At the r²SCAN ΔSCF on r²SCAN+rVV10 geometries level, a Cl atom (bonded to Zr, and to Ga of the surface; one of 4 alike) of intact adsorbed ZrCl4 on bare GaN (10-10) substrate (surface coverage 1.01 nm⁻²) (remark: not checked against measurements) shows a Cl 2p3/2 core-electron binding energy shift (ΔCEBE) relative to Cl bound to Zr in an isolated ZrCl4 molecule of -1.88 eV, a ΔBE_initial(Cl 2p3/2) vs. Cl bonded to Zr in ZrCl4(g) of -0.34 eV and a core-hole screening part of the Cl 2p3/2 CLS relative to Cl bonded to Zr in an isolated ZrCl4 molecule of -1.54 eV. At the RPBE ΔSCF on r²SCAN+rVV10 geometries level, a Cl atom (bonded to Si, and to Ta of the surface; one of 3 alike) of intact adsorbed SiCl4 on bare cubic TaN(100), distorted (coverage 0.65 per nm²) (remark: not checked against measurements; the thin slab distorts; the surface is metastable, as it has a lower form; partly dissociated, with a bond stretched by over 18%; the slab is probably too thin, so it may be 0.4 eV off; at best metastable, as a reacted form is lower) shows a Cl 2p3/2 BE shift (after adding the work function of the surface without adsorbates, reference: Cl attached to Si in SiCl4 vapor) of -4.13 eV. At the r²SCAN ΔSCF on r²SCAN+rVV10 geometries level, a Cl atom (bonded to Mo, and to Zn of the surface) of intact adsorbed MoO2Cl2 on bare wurtzite ZnO(10-10) (coverage 0.75 per nm²) (remark: not checked against measurements; partly dissociated, with a bond stretched by over 18%; at best metastable, as a reacted form is lower) shows a Cl 2p3/2 core-electron binding energy shift (ΔCEBE) relative to Cl bound to Mo in an isolated MoO2Cl2 molecule of -2.53 eV, a ΔBE_initial(Cl 2p3/2) vs. Cl bonded to Mo in MoO2Cl2(g) of -1.20 eV and a core-hole screening part of the Cl 2p3/2 CLS relative to Cl bonded to Mo in an isolated MoO2Cl2 molecule of -1.33 eV. At the HSE06 ΔSCF on r²SCAN+rVV10 geometries level, a Cl atom (in Cl3Ti; bonded to Ti) of the adsorbed product of the step N-H* + TiCl4 → N-TiCl3* + HCl on AlN(10-10), with one NH2 on each top Al and one H on each top N (coverage 1.08 per nm²) (remark: not checked against measurements; the product may have lower forms) shows a Cl 2p3/2 core-electron binding energy shift (ΔCEBE) relative to Cl bound to Ti in an isolated TiCl4 molecule of -4.73 eV. At the r²SCAN ΔSCF on r²SCAN+rVV10 geometries level, a Cl atom (bonded to 3 Rh of the surface; one of 2 alike) of reacted MoOCl4 (split into Cl2MoO (on Rh) and 2 × Cl (on Rh)) on bare Rh(111) (coverage 1.01 per nm²) (remark: not checked against measurements; other products may be lower) shows a Cl 2p3/2 BE shift (after adding the work function of the surface without adsorbates, reference: Cl attached to Mo in MoOCl4 vapor) of -2.09 eV, a Cl 2p3/2 BE shift, initial-state part (adsorbate-free surface WF added, reference: Cl bonded to Mo in gas-phase MoOCl4) of 0.60 eV and a Cl 2p3/2 BE shift due to final-state effects, referenced to Cl bound to Mo in MoOCl4 vapor (WF of the adsorbate-free surface added to the BE) of -2.69 eV. At the HSE06 ΔSCF on r²SCAN+rVV10 geometries level, a Cl atom (in Cl3Hf; bonded to Hf; Cl-Hf 2.38 Å; one of 2 alike) of the adsorbed product of the step S-H* + HfCl4 → S-HfCl3* + HCl on Ge(100)-(2×1) with one SH and one H coadsorbed on each dimer in a non-alternating arrangement along the row (surface coverage 0.78 nm⁻²) (remark: not checked against measurements; the product may have lower forms) shows a Cl 2p3/2 core-electron binding energy shift (ΔCEBE) relative to Cl bound to Hf in an isolated HfCl4 molecule of -2.56 eV. According to r²SCAN ΔSCF on r²SCAN+rVV10 geometries, a Cl atom (bonded to W; Cl-W 2.30 Å) of intact adsorbed WOCl4 on O-covered Ir(111) (0.25 ML, fcc sites, 2×2) (surface coverage 0.98 nm⁻²) (remark: not checked against measurements; partly dissociated, with a bond stretched by over 18%; at best metastable, as a reacted form is lower; a bond of the surface opens) has a Cl 2p3/2 BE shift (after adding the work function of the surface without adsorbates, reference: Cl attached to W in WOCl4 vapor) of -2.67 eV, a Cl 2p3/2 BE shift, initial-state part (adsorbate-free surface WF added, reference: Cl bonded to W in gas-phase WOCl4) of -0.93 eV and a Cl 2p3/2 BE shift due to final-state effects, referenced to Cl bound to W in WOCl4 vapor (WF of the adsorbate-free surface added to the BE) of -1.74 eV. According to HSE06 ΔSCF on r²SCAN+rVV10 geometries, a Cl atom (in ClF, which has no bond to the surface; bonded to F; accepting an H bond from O) of reacted ClF3 (split into ClF2 (on La) and F (on La)) on hydroxylated h-La2O3(0001) with 10.0 OH nm⁻² (surface coverage 0.83 nm⁻²) (remark: not checked against measurements; one of several forms of this termination; the surface is metastable, as it has a lower form; other products may be lower; a little less sure, as it converged slowly) has a ΔBE(Cl 2p3/2) vs. gas-phase ClF3 (reference Cl bonded to 3 F) of -8.05 eV. According to PBEsol ΔSCF on r²SCAN+rVV10 geometries, a Cl atom (bonded to Si, and to In of the surface) of intact adsorbed SiMe3Cl on bare InP (110) substrate (surface coverage 0.68 nm⁻²) (remark: not checked against measurements) has a Cl 2p3/2 binding energy shift relative to Cl bonded to Si in gas-phase trimethylchlorosilane of -0.49 eV. According to PBEsol ΔSCF on r²SCAN+rVV10 geometries, a Cl atom (in ClMoO2; bonded to Mo) of the adsorbed product of the step MoO2Cl2 → MoO2Cl* + Cl* on Mo(110), with half a layer of O in threefold hollows (2×1) (coverage 0.89 per nm²) (remark: not checked against measurements; the product may have lower forms) has a Cl 2p3/2 BE shift (after adding the work function of the surface without adsorbates, reference: Cl attached to Mo in MoO2Cl2 vapor) of -3.22 eV. At the RPBE ΔSCF on r²SCAN+rVV10 geometries level, a Cl atom (in Cl4W; bonded to W, and to 2 Ru of the surface; Cl-W 2.75 Å, Cl-surface Ru 2.52 Å) of reacted WCl6 (split into Cl4W (on O and Ru) and 2 × Cl (on Ru)) on Ru(0001) with a quarter monolayer of atomic oxygen adsorbed at hcp hollows in a (2×2) arrangement (surface coverage 0.99 nm⁻²) (remark: not checked against measurements; other products may be lower) shows a Cl 2p3/2 BE shift (after adding the work function of the surface without adsorbates, reference: Cl attached to W in WCl6 vapor) of -2.06 eV. According to r²SCAN ΔSCF on r²SCAN+rVV10 geometries, a Cl atom (bonded to Hf of the surface) of reacted HCl (split into Cl (on Hf) and H (on O)) on amorphous HfO2 with 6.7 F per nm² (coverage 0.84 per nm²) (remark: not checked against measurements; one small patch, and a learned potential made the glass; the surface is metastable, as it has a lower form; other products may be lower) has a Cl 2p3/2 core-electron binding energy shift (ΔCEBE) relative to Cl bound to H in an isolated HCl molecule of -4.04 eV, a ΔBE_initial(Cl 2p3/2) vs. Cl bonded to H in HCl(g) of -1.53 eV and a core-hole screening part of the Cl 2p3/2 CLS relative to Cl bonded to H in an isolated HCl molecule of -2.51 eV.